Calculated properties

Calculations on an O atom (bonded to 1 In and 2 Ga; 3.71 Å from the defect) at an O vacancy holding two H (charge 0; as two H on metals; the missing O was bonded to 1 In, 2 Ga and 1 Zn; nearest metals Ga at 1.7 Å, Zn at 1.8 Å, In at 2.2 Å, Ga at 3.1 Å and In at 3.7 Å) in amorphous indium gallium zinc oxide with an atomic ratio of In:Ga:Zn = 2:1:1 with LAK on r2SCAN geometries (remark: such values missed their lab check; a learned potential made the glass) yield a quadrupole coupling C_Q of ¹⁷O of -4.23 MHz.

With DFT-r2SCAN, we obtain for VN (No. 225) (pure shear stress on the (110) plane in the [1-10] direction) (remark: in r2SCAN the structure is unstable, or nearly so, even before it's strained; run without spin, though a magnetic state lies lower at the highest stress) a strain energy (at 21% shear strain) of 217.9 meV/atom, a strain energy (at 24.5% shear strain) of 272.2 meV/atom and a strain energy (at 28% shear strain) of 324.4 meV/atom.

With DFT-r2SCAN, we obtain for Ni substituting for Al (NiAl) in rhombohedral perovskite LaAlO3 (spin magnetic moments of 0 and 1 μB in charge states +1 and 0, respectively) a mass-weighted displacement ΔQ between the charge states (+1/0) of 1.96 amu^½ Å and a largest displacement of an atom between the charge states (+1/0) of 0.14 Å.

With ωB97M-V/SMD//B3LYP-D4 with 12 explicit outer waters, we obtain for the aqueous [WO2(C2H4O2)(OH)(H2O)]⁻ ion (octahedral, singlet, ligand bound by 2 alcohol O; ligand, in any protonation state: ethylene glycol) a total intrinsic atomic orbital charge on the outer waters of -0.28 e.

Calculations on sulfur diffusion toward the stepped Rh(211) surface from below (1.4 sulfur atoms per square nanometer, reaching the best surface site from the best buried site no deeper than 2.15 Å) with BEEF-vdW on rescaled rev-vdW-DF2 geometries (remark: not checked against measurements; a host atom moved far off its site; the saddle leads to a state with a displaced host atom) yield an overall barrier (without zero-point energy) of 0.26 eV.

Calculations on interstitial F at the coincidence interface of tetragonal MoSi2(110) with bcc Ta(110) (one solute atom per 1.06 nm², with Ta strained 1.4% and -3.1% to fit a 3:7 surface-cell match at 24.7° rotation) with DFT-PBEsol (remark: not checked against measurements; an idealized interface, with no sites tried inside the Ta) yield a segregation energy from an interstitial site in bulk MoSi2 (negative if bound) (most stable site) of -4.01 eV.

Calculations on an In atom (with a share of the trapped electrons; neighbours O at 2.12, 2.14, 2.21, 2.21 and 2.38 Å; nearest metal In at 2.81 Å; 4.39 Å from the defect) at interstitial H (charge -1; as a hydroxyl; nearest metals In at 2.4 Å, In at 2.5 Å, In at 2.6 Å, Zn at 2.6 Å and In at 2.9 Å) in amorphous In-Zn mixed oxide with a molar In-to-Zn ratio of 2:1 with DFT-r2SCAN (remark: such values missed their lab check, which had only other elements; a learned potential made the glass; the structure isn't a minimum in HSE06; it may ionize in a larger cell; metals trap two of the electrons, and in HSE06 such forms are almost never as stable as charge +1; includes a lasting rearrangement of the glass) yield a quadrupole coupling C_Q of ¹¹⁵In of 122 MHz and a field-gradient asymmetry η of 0.15.

Calculations on the elementary step AlCl3* → AlCl2* + Cl* on IrAl(110) (Al/Ir termination) precovered with 7.8 Cl nm⁻² (slab cell with a surface area of 1.02 nm²) with harmonic transition-state theory on r2SCAN+rVV10//rev-vdW-DF2 (remark: the same calculation in rev-vdW-DF2 missed its lab check on clean surfaces' barriers; the layer rearranges into a higher form than its reference, and a lower one may exist; only an estimate, as no saddle converged; may be too fast, as any rise to the separated fragments isn't counted) yield a log10 of the reaction probability per collision from the gas (300 °C, if the layer doesn't block it) of -13.5.

With HSE06 on r2SCAN geometries, we obtain for a Ga atom (bonded to 5 O; 2.81 Å from the defect) at an O vacancy holding two H (charge 0; as two H on metals; the missing O was bonded to 2 In and 2 Ga; nearest metals In at 1.9 Å, Ga at 2.1 Å, In at 2.1 Å, Ga at 2.9 Å and Ga at 3.4 Å) in amorphous In-Ga oxide (In:Ga = 2:1) (remark: such values missed their lab check; a learned potential made the glass; includes a lasting rearrangement of the glass) a quadrupole coupling C_Q of ⁷¹Ga of -21.6 MHz.

Calculations on a 4-atom Mg cluster on TiN(111) capped by 1 ML O occupying the N sites of the following layer (energetically best mounded or standing shape) with r2SCAN+rVV10 (remark: an idealized termination) yield a shortest Mg-Mg distance within the cluster of 2.90 Å, a shortest distance to a surface O atom of 2.01 Å, a net Bader charge on the cluster of 3.73 e, a net Hirshfeld spin moment on the cluster of 0.0 μB and an adhesion energy against the free cluster frozen in this shape (positive if bound) of 7.61 eV.

Calculations on an N atom (in H6NSi3; bonded to 3 Si, and to Pd of the surface) of reacted trisilylamine (split into H6NSi3 (on Pd) and 3 × H (on Pd)) on adsorbate-free Pd (111) facet (coverage = 0.95/nm2) with r2SCAN ΔSCF on r2SCAN+rVV10 geometries (remark: not checked against measurements; other products may be lower) yield a core-level N 1s binding-energy shift (relative to N bonded to 3 Si in gaseous SiH3(NSi2H6), after adding the adsorbate-free surface's work function) of -1.58 eV, an initial-state part of the N 1s shift (relative to N bonded to 3 Si in gaseous SiH3(NSi2H6), after adding the adsorbate-free surface's work function) of 1.68 eV and a final-state (screening) part of the N 1s shift (relative to N bonded to 3 Si in gaseous SiH3(NSi2H6), after adding the adsorbate-free surface's work function) of -3.26 eV.

With DFT-r2SCAN, we obtain for a regular Si-Si bond with added 2 Cl near the interface of SiO2 on Si(001) (model 2) (1.9 Å into the Si from interface 1) (remark: one site in one model; one charge is only metastable; the defect moves or rebonds away from this site; its rebonding leaves an atom further out short of a bond; the same calculation in HSE06 missed its lab check) a transition level above valence band of Si (+2/+1) of -0.47 eV.

With r2SCAN on r2SCAN+rVV10 geometries, we obtain for a C atom (bonded to 2 H, C and S) of intact adsorbed EtSH on clean p(2×2)-reconstructed Si0.5Ge0.5(100) surface with asymmetric dimers (coverage = 0.82/nm2) (remark: one random arrangement of the alloy) a Bader charge of C (ground state) of -0.09 e.

With r2SCAN with HSE06 band edges, we obtain for Ga substituting for La (GaLa) in hexagonal La2O3 (best-case growth conditions for incorporation, μ_Ga = -4.15 eV and μ_La = -7.53 eV with the elemental standard states as zero) (remark: not checked against measurements) a formation energy with Fermi level at valence band top (charge +2) of -0.63 eV, a formation energy with Fermi level at valence band top (charge 0) of 1.33 eV, a formation energy with Fermi level at valence band top (charge -1) of 5.75 eV, a formation energy with Fermi level at valence band top (charge -2) of 9.34 eV and a formation energy with Fermi level in mid gap of 1.33 eV.

With transition-state theory on r2SCAN+rVV10, we obtain for the reaction Si-O-H* + GaMe3 → Si-O-GaMe2* + CH4 (next cycle's ligand exchange; following O-H* + SiCl4 → O-SiCl3* + HCl and then O-SiCl3* + H2O → O-SiCl2(OH)* + HCl and then O-SiCl2(OH)* + H2O → O-SiCl(OH)2* + HCl and then O-SiCl(OH)2* + H2O → O-Si(OH)3* + HCl; the grafted Si is bonded to one O of the surface) on α-cristobalite SiO2(101) with 4.9 single silanols per nm² (1.63 nm² cell) (remark: this method missed its lab check on barriers) a log10 of the rate of crossing the barrier in s⁻¹ (from the gas at 1 Torr, per free site, 100 °C) of 2.2, a log10 of the rate of crossing the barrier in s⁻¹ (from the gas at 1 Torr, per free site, 200 °C) of 1.8, a log10 of the rate of crossing the barrier in s⁻¹ (from the gas at 1 Torr, per free site, 300 °C) of 1.6, a log10 of the rate of crossing the barrier in s⁻¹ (from the gas at 1 Torr, per free site, 400 °C) of 1.5, a log10 of the rate constant of crossing the barrier in s⁻¹ (from the adsorbed state, 100 °C) of 4.1 and a log10 of the rate constant of crossing the barrier in s⁻¹ (from the adsorbed state, 200 °C) of 6.0.

With DFT-HSE06, we obtain for an adatom of Sc on free-standing monolayer 2H-MoSe2 (remark: the same atoms are lower as another defect; not checked against measurements) a formation energy when neutral (from hcp Sc) of 2.34 eV.

With PBEsol on r2SCAN geometries, we obtain for vacancy-mediated Ir diffusion in HfC (No. 225) (on the Hf sublattice, in a pair with one Hf vacancy) (remark: the same calculation in r2SCAN missed its lab check) an activation energy of diffusion at a fixed vacancy concentration of 4.19 eV.

With DFT-PBEsol, we obtain for Ti_Sc substitutional defect at the coincidence-site interface of Al3Sc(111) and TiN(111), the latter N-terminated (Γ = 1/0.87 atoms/nm², 1:4 interface supercell, twisted by 0°, TiN lattice strained -3.4% and -3.4%) (remark: the same calculation in r2SCAN missed its lab check; an idealized interface, with no sites tried inside the TiN; the conductor would break within itself first) a Rice-Wang change in the work of separation per solute atom (negative if embrittling) (solute on the Al3Sc fracture surface) of -0.17 eV.

With r2SCAN+rVV10, we obtain for the band of the twist of CH2 bonded to C and N (mixed with the rock of CH3 bonded to C; wag of CH2 bonded to C and N; 6 modes per cell) at the reacting site after the step Si-H* + Hf(NEt2)4 → Si-Hf(NEt2)3* + HNEt2 on Si(100)-(2×1), with one H on each dimer atom (1.2 nm² cell) (remark: the product may have lower forms) a harmonic wavenumber of the band's lowest mode of 1291 cm-1 and a harmonic wavenumber of the band's highest mode of 1331 cm-1.

With PBEsol ΔSCF on r2SCAN+rVV10 geometries, we obtain for a C atom (in C11H18OTi; bonded to 3 C and Ti; one of 5 alike) of the adsorbed product of the step O-H* + O-Ti(C5Me5)(OMe)2* → (O)2Ti(C5Me5)(OMe)* + MeOH (earlier: Ti(C5Me5)(OMe)3 binds at O-H and loses OMe as MeOH) on hydroxylated (001) surface of anatase TiO2 with 4.7 terminal OH groups per nm² (coverage = 0.78/nm2) (remark: not checked against measurements; the real surface's full reconstruction is left out; the product may have lower forms) a core-level C 1s binding-energy shift (relative to C bonded to 3 C and Ti in gaseous Ti(C5Me5)(OMe)3) of 0.24 eV.

With DD-r2SCAN, we obtain for a defect pair of a Li interstitial defect and Sr substituting for Hf (Li_i–Sr_Hf) in baddeleyite-type HfO2 (spin magnetic moments of 0 and 1 μB in charge states +1 and 0, respectively) (remark: one charge is never the lowest (negative U); such values missed their lab check) a relaxation energy (charge 0, from the geometry of charge +1) of 4.52 eV.

Calculations on a defect pair of a F interstitial defect and Sc substituting for Si (F_i–Sc_Si) in 4H-SiC (lowest-energy structure taken separately for each charge) with DFT-r2SCAN (remark: not checked against measurements) yield a transition level above valence band (0/-2) of 1.15 eV, a pressure coefficient of the transition level's height above the valence band (0/-2) of -6 meV/GPa and a pressure coefficient of the transition level's depth below the conduction band (0/-2) of 8 meV/GPa.

With HSE06 ΔSCF on r2SCAN+rVV10 geometries, we obtain for a surface Zr atom (bonded to 5 O, and to O of the adsorbate; 1.0 Å below the adsorbate-free surface's top heavy atom) beside reacted tBuOH (split into C4H9O (on Zr) and H (on O)) on pristine (-111) facet of m-ZrO2 (coverage = 0.75/nm2) (remark: its lab check passed, but had no case like this; its calibration, in a metal, may not carry over; other products may be lower; less sure for a transition metal in a compound) a core-level Zr 3d5/2 binding energy (from the vacuum level of the adsorbate-free surface, calibrated to one measured line) of 186.63 eV.

Calculations on the reaction ZrCp2Cl2* + AlI3* → ZrCp2Cl* + AlClI3* on Al-terminated D023-ZrAl3(110) with RPBE//rev-vdW-DF2 (remark: a lower minimum lies just before the saddle; only an estimate, as no saddle converged; further bonds break past the saddle) yield an activation barrier from the separately adsorbed reactants of 0.71 eV.

With r2SCAN+rVV10//rev-vdW-DF2, we obtain for the reaction Al(CH3)3* → Al(CH3)2* + CH3* on Al/Cu-terminated θ-CuAl2(101) (remark: this method puts whole depositions too far uphill) a reaction energy (each species adsorbed separately) of -0.38 eV.

With r2SCAN+rVV10, we obtain for a freestanding WS2 monolayer with adsorbed N2 (non-dissociative adsorption, θ = 0.72 nm⁻²) (remark: not checked against measurements) an adsorption energy (negative if bound) of -0.09 eV.

With r2SCAN on HSE06 geometries, we obtain for a defect pair of Zn substituting for Al and Mg substituting for Al (ZnAl–MgAl) in alpha-Al2O3 (No. 167) (Q = 0, S = 1, ~C1) a net spin on all the Al atoms of -0.02 electrons, a net spin on all the Mg atoms of 0.00 electrons, a net spin on all the O atoms of 1.85 electrons and a net spin on all the Zn atoms of 0.17 electrons.

Calculations on the protonolysis reaction SiBr4(g) + (CH3)2NNH2(g) → SiBr3NHN(CH3)2(g) + HBr(g) with PBE0-D3(BJ)//ωB97X-D3(BJ) yield a reaction enthalpy at 298 K of 3.7 kJ/mol.

With optB88-vdW//rev-vdW-DF2, we obtain for the reaction Mo(N(CH3)2)4* → Mo(CH3NCH2)(N(CH3)2)3* + H* on Mo(321) precovered with 10.8 H per nm² (slab cell with a surface area of 1.67 nm²) (remark: the same calculation in rev-vdW-DF2 missed its lab check on clean surfaces' barriers; the barrier may be too low, as DFT didn't follow the whole path) an activation barrier from the adsorbed reactant of 0.61 eV, an energy of the transition state relative to the gas-phase reactant of -2.19 eV and an energy of the transition state less that on the clean surface, both relative to the gas of 1.55 eV.

With binary-encounter-Bethe (BEB) theory on Hartree-Fock orbitals with an ωB97M-V threshold, we obtain for gaseous Ti(OMe)4(NHMe2) (name: (dimethylamine)tetramethoxotitanium) (remark: not checked against measurements) a total electron-impact ionization cross section at 10 eV of 0.179 Å², a total electron-impact ionization cross section at 12 eV of 0.730 Å², a total electron-impact ionization cross section at 15 eV of 2.78 Å², a total electron-impact ionization cross section at 20 eV of 8.23 Å², a total electron-impact ionization cross section at 30 eV of 17.4 Å² and a total electron-impact ionization cross section at 50 eV of 25.8 Å².

With DFT-r2SCAN, we obtain for a free-standing 1.28 nm diameter [001] nanowire of TiSi2 (No. 70) (bulk lattice parameters ordered a < b < c, periodic unit Ti26Si52 with 78 atoms) (remark: partly reconstructed from the ideal cut; magnetic here, unlike the bulk, perhaps spuriously; functionals differ widely on its moments) a largest atomic magnetic moment of 0.64 μB, a lowest atomic magnetic moment (negative if opposed to the largest) of -0.62 μB and a net sum of the atomic magnetic moments (per 78-atom cell) of 0.64 μB.

Calculations on substitutional tungsten (W_Ga) near the interface in an amorphous Al2O3-on-InGa3Zn2O8 stack, both layers amorphous (0.6 Å into the amorphous InGa3Zn2O8 from interface 1, at a site bonded to 4 O, Fermi level at the VBM of amorphous InGa3Zn2O8, against bcc W and α-Ga) with HISS (remark: one site in one model; includes a wider rearrangement of the stack; not converged with the cell's size; a hybrid's energy for a metal is a doubtful reference; not checked against measurements) yield a formation energy (charge +2) of -6.12 eV.